HSE06 hybrid DFT run on Cu5In (C2/m), -3% biaxial strain in the (001) plane finished: computed VBM–CBM gap = 0.00 eV
PBEsol+U+D3(BJ) run on ZnGa2GeO6 (#164) (remark: doubtful: the gap is so narrow that the bands may be crossed or inverted) finished: computed VBM–CBM gap = 0.05 eV
TPSSh run on ordered K0.5Na0.5AgSe (#164) finished: computed VBM–CBM gap = 0.71 eV
HSE06 hybrid DFT run on Rb2Na2TiTe4 (#21) finished: computed VBM–CBM gap = 2.21 eV
HSE06 hybrid DFT run on ordered Sr0.5Ca1.5Ag3Ge (#160) finished: computed VBM–CBM gap = 0.00 eV
HSE06 hybrid DFT run on silicon disulfide (#136) finished: computed VBM–CBM gap = 0.87 eV
GW (G0W0@r2SCAN) run on Al3NAs2 (#119), +3% biaxial strain in the (001) plane finished: computed VBM–CBM gap = 1.62 eV
HSE06 hybrid DFT run on TaRu2In (#225) (remark: doubtful) finished: computed VBM–CBM gap = 0.41 eV
HSE06 hybrid DFT run on Cs2PbZn2Te4 (C2/m) finished: computed VBM–CBM gap = 1.39 eV
DFT-LDA run on ZrNbTi2N4 (Pmm2), on the lattice of ZrNbW2N4 finished: computed VBM–CBM gap = 0.00 eV
evGW0@r2SCAN run on chalcopyrite cadmium silicon phosphide, at 2 GPa finished: computed VBM–CBM gap = 1.89 eV; vs experiment: CdSiP2 (chalcopyrite, I-42d) at ambient pressure: band gap 2.2 eV (0 K)
HSE06 hybrid DFT run on CaCuSb (#194), on the lattice of CaCuAs finished: computed VBM–CBM gap = 0.00 eV
HSE06 hybrid DFT run on Mo3B4 (#71), on the lattice of Ta3B4 finished: computed VBM–CBM gap = 0.00 eV
evGW0@r2SCAN run on Cd4SSe3 (Pm), +1.6% biaxial strain in the (001) plane finished: computed VBM–CBM gap = 1.38 eV
HSE12 run on ordered Fr3SeI0.5Br0.5 (#187) finished: computed VBM–CBM gap = 2.40 eV
HISS run on K2AuH5 (#107) finished: computed VBM–CBM gap = 2.83 eV